Calculated properties

* PtCaRa$_2$O$_6$ in Fm$\bar{3}$m, No. 225: HSE06 (remark: doubtful: the cells may differ in a second way, such as a distortion that only some of them made, so their differences needn't come from the stated change) DOS within ~0.4 eV of E$_F$ 0.610 states/eV per atom
* Nb$_2$Ti in I4/mmm, No. 139, Ta on the Ti site, 1 out of 9: BEEF-vdW DOS within ~0.4 eV of E$_F$ 1.627 states/eV per atom
* Sn$_4$Cu$_2$Ag$_7$Ni$_3$ in Pm, No. 6, Au on the Cu site (next to 4 Ag, 4 Ni and 4 Sn), 1 out of 4: PBEsol DOS within ~0.4 eV of E$_F$ 0.436 states/eV per atom
* AlGaCuTa in Pmmm, No. 47, neutral Ta vacancy, 32 atoms per supercell: HSE06 DOS within ~0.4 eV of E$_F$ 0.205 states/eV per atom
* Sn$_7$GeSi$_6$ in R3m, No. 160: r2SCAN+SOC DOS within ~0.4 eV of E$_F$ 0.134 states/eV per atom
* IrSn2 in Fm-3m, Be substituting for Sn, 12.5% Be: r²SCAN DOS within ~0.4 eV of E$_F$ 0.463 states/eV per atom
* Pt$_2$TiSe$_3$Te$_3$ in P3m1, No. 156, Bi on the Te site (site 3 of 3), 1 out of 12: LDA DOS within ~0.4 eV of E$_F$ 0.549 states/eV per atom, electron spin polarization in an energy window around E$_F$ 12.20 %, net spin magnetization integrated over the cell 1.002 μ_B, maximum spin magnetic moment on a single atom 0.209 μ_B
* NiMg$_2$Te$_3$ in P6$_3$22, No. 182: PBEsol (remark: not the ground state; doubtful) DOS within ~0.4 eV of E$_F$ 0.493 states/eV per atom, highest zone-center phonon frequency of the computed cell 281.2 cm-1
* Pd5Au2Te in C2/m, Cu substituting for Pd (next to 8 Pd and 4 Te), 1 in 20: HSE06 DOS within ~0.4 eV of E$_F$ 0.397 states/eV per atom
* Ti$_6$C$_5$F in C2/m, No. 12, neutral Ti vacancy (site 1 of 2), 36 atoms per supercell: BEEF-vdW DOS within ~0.4 eV of E$_F$ 0.274 states/eV per atom
* Al$_4$Fe$_3$ in C2/m, No. 12, neutral C interstitial defect, 42 atoms per supercell: PBEsol DOS within ~0.4 eV of E$_F$ 0.648 states/eV per atom, electron spin polarization in an energy window around E$_F$ -32.19 %, net spin magnetization integrated over the cell 26.47 μ_B, maximum spin magnetic moment on a single atom 1.947 μ_B
* Bi$_4$AgRhLa$_2$ in P$\bar{4}$m2, No. 115, neutral antisite La on the Ag sublattice, 32 atoms per supercell: BEEF-vdW DOS within ~0.4 eV of E$_F$ 0.628 states/eV per atom
* PtTaTe$_5$ in Cmcm, No. 63, neutral antisite Te on the Pt sublattice, 42 atoms per supercell: SOGGA (remark: doubtful) DOS within ~0.4 eV of E$_F$ 0.343 states/eV per atom
* AlB2-type vanadium diboride in P6/mmm, No. 191, Cl on the B site, 1 out of 16: SCAN DOS within ~0.4 eV of E$_F$ 0.431 states/eV per atom
* Al$_5$TaTi$_4$ in P4/mmm, No. 123, In on the Al site (site 2 of 3), 1 out of 20: r2SCAN-L DOS within ~0.4 eV of E$_F$ 0.776 states/eV per atom
* Ti3Ni2Si4 in C2/m: HSE06 DOS within ~0.4 eV of E$_F$ 0.338 states/eV per atom
* AlCuPt$_2$ in P4/mmm, No. 123, Rh on the Cu site, 1 out of 8: r²SCAN DOS within ~0.4 eV of E$_F$ 0.329 states/eV per atom
* Sr4BiP2 in I-42d, Si substituting for Bi, 1 in 4: rev-vdW-DF2 DOS within ~0.4 eV of E$_F$ 0.743 states/eV per atom
* Y5Si3 in P63/mcm, Ti substituting for Si, 1 in 12: r²SCAN DOS within ~0.4 eV of E$_F$ 0.587 states/eV per atom, electron spin polarization in an energy window around E$_F$ -0.59 %, net spin magnetization integrated over the cell 6.25 μ_B
* NiNbHfGe$_2$ in C2/m, No. 12, Al on the Ni site, 1 out of 6: PBEsol DOS within ~0.4 eV of E$_F$ 0.438 states/eV per atom
* BiPd$_7$As$_2$ in Fmmm, No. 69, neutral Pd vacancy (10-fold site), 30 atoms per supercell: r2SCAN+SOC DOS within ~0.4 eV of E$_F$ 0.463 states/eV per atom
* Pd$_2$Cr$_2$WMo$_3$N$_2$ in Fmmm, No. 69: OFR2 DOS within ~0.4 eV of E$_F$ 0.899 states/eV per atom, electron spin polarization in an energy window around E$_F$ 7.24 %, maximum spin magnetic moment on a single atom 2.009 μ_B
* cubic perovskite potassium iron trifluoride, O on the F site, 16.7% O substitution: r²SCAN DOS within ~0.4 eV of E$_F$ 0.258 states/eV per atom, electron spin polarization in an energy window around E$_F$ -99.62 %, net spin magnetization integrated over the cell 9 μ_B
* In$_2$AgNiPd in P3m1, No. 156, Au on the Pd site (next to 6 Ag, 2 In and 3 Ni), 1 out of 6: WC DOS within ~0.4 eV of E$_F$ 0.496 states/eV per atom